F-43m AlAs(110) on I-42d CuInS2(110) by r²SCAN+rVV10 with HSE06 band edges (remark: this method missed its lab check) → conduction offset (film less substrate) 1.00 eV
gallium phosphide (110) (F4̄3m)/beryllium telluride (110) (F4̄3m) interface by r²SCAN+rVV10 with dielectric-dependent hybrid r²SCAN band edges (remark: this method missed its lab check) → conduction offset (film less substrate) -0.61 eV